HSE06 predicts that K4IBrCl2F4 (Amm2) has a formation energy per atom of -1.90 eV atom⁻¹.